We ran r2SCAN on orthorhombic TiPt4Zn3 (Pmma, No. 51) and found that its width of the hyperbolic range of photon energy is 0.00 eV, its chroma C* is 0.0, its lightness L* is 78, its redness a* is 0.00, its yellowness b* is 0.0 and its least plasma energy over polarisations is 3.52 eV.

We ran r2SCAN+rVV10 on monoclinic MgNiBr4 (C2/m, No. 12) and found that its volume is 25 Å³/atom.

When tetragonal ordered Mg0.5Hg0.5SnP2 (I-4, No. 82) is calculated with HSE06+D3, the theoretical band gap is 1.6 eV.

When a (01-12) slab of rhombohedral Sc3Ti5N8 (R-3m, No. 166) is calculated with r2SCAN, the surface energy is 1.4 J/m2.

We ran r2SCAN+rVV10 on Ru3PdGa4 (Pmmm) and found that its shear modulus is 102 GPa and its Young's modulus is 264 GPa.

We ran r2SCAN on a (20-1) slab of monoclinic Zr4Al2S (C2/m, No. 12) and found that its surface energy is 1.6 J/m2.

When cubic Zn4OSe3 (P-43m, No. 215) is calculated with a thermal average over PBEsol's bands (fitted to HSE06's), the electrons' conductivity mass on HSE06's bands is 0.156 mₑ.

We ran r2SCAN+U on FeAlO3 (R-3) and found that its largest atomic moment is 3.95 μB, its magnetisation is 0.00 T and its lead of parallel spins over the best other order is -13 meV per magnetic atom. In the lab, FeAlO3 (orthorhombic, Pna21) shows a saturation moment per atom of 0.08 μB (powder, approximate, spontaneous magnetization per Fe).

We ran r2SCAN+rVV10 on cubic Ag3VTe4 (P-43m, No. 215) and found that its magnetic moment is 0.0 μB/atom.

We ran r2SCAN+U on monoclinic AgCr(SO4)2 (C2/m, No. 12) and found that its largest atomic moment is 2.43 μB, its magnetisation is 0.00 T and its lead of parallel spins over the best other order is -3 meV per magnetic atom.

We ran r2SCAN on tetragonal Ga2SiTe (I-42d, No. 122) and found that its volume is 26 Å³/atom.

When a (101) slab of tetragonal gadolinium cuprate (I4/mmm, No. 139) is calculated with r2SCAN, the surface energy is 1.2 J/m2.

When Ca2(CN2)F2 (P-3m1) is calculated with HSE06, the theoretical least direct gap is 5.40 eV.

When orthorhombic La3AsS6 (Cmc21, No. 36) is calculated with r2SCAN+rVV10, the lattice thermal conductivity in its best direction at 300 K by the Boltzmann equation in r2SCAN is 1.35 W/(m K).

When Pb2V3O9 (Cc) is calculated with HSE06, on the structure from r2SCAN+U, of the electrons alone, at long wavelengths, the birefringence is 0.101 and the refractive index is 2.182.

When tetragonal Y2Cr2O7 (I41/a, No. 88) is calculated with HSE06, on the structure from r2SCAN+U, the electronic permittivity is 5.89.

We ran an optimally tuned hybrid (PBE-based, with a spin-orbit correction) on trigonal CaAs2O6 (P-31m, No. 162) and found that its theoretical excess of the least direct gap over the band gap, by the optimally tuned hybrid is 0.30 eV.

When the (10-2) surface of Gd2SiO5 (P21/c) is calculated with r2SCAN, the surface energy is 0.9 J/m2.

When a (010) slab of orthorhombic BaPd (Cmcm, No. 63) is calculated with r2SCAN, the surface energy is 0.3 J/m2.

We ran Boltzmann equation in the hybrid HSE06 on YCrO3 (Pnma) (temperature: 600) and found that its mean width of the phonons, as a share of their frequency, at 600 K by the Boltzmann equation in HSE06 is 3.11 % and its share of the lattice thermal conductivity that is tunnelling between modes at 600 K by the Boltzmann equation in HSE06 is 12.59 %.

When PtTeBr2 (P-1) is calculated with r2SCAN+rVV10, the density is 7.47 g/cm³, the energy above competing phases is 3 meV/atom and the cohesive energy is 3.30 eV/atom.

When Zn2TeSe (R3m) is calculated with HSE06, the theoretical least direct gap is 1.51 eV and the theoretical band gap with spin-orbit coupling is 1.22 eV. In the lab, ZnSe0.5Te0.5 (alloy, F-43m) shows a band gap of 2.12 eV and a band gap of 2.3 eV.

When orthorhombic Ta2Au (Fmmm, No. 69) is calculated with r2SCAN, the magnetic moment is 0.0 μB/atom.

When CdZnGe2As4 (I-4) is calculated with r2SCAN+rVV10, the lattice thermal conductivity along a at 300 K by the Boltzmann equation in r2SCAN is 9.98 W/(m K), the lattice thermal conductivity along b at 300 K by the Boltzmann equation in r2SCAN is 9.98 W/(m K), the lattice thermal conductivity along c at 300 K by the Boltzmann equation in r2SCAN is 10.14 W/(m K), the free path beyond which half of the heat is carried at 300 K by the Boltzmann equation in r2SCAN is 228.7 nm, the mean lattice thermal conductivity with one isotope of each element at 300 K by the Boltzmann equation in r2SCAN is 10.20 W/(m K) and the share of the heat-carrying phonons' scattering that is by four-phonon collisions at 300 K by the Boltzmann equation in r2SCAN is 10.6 %.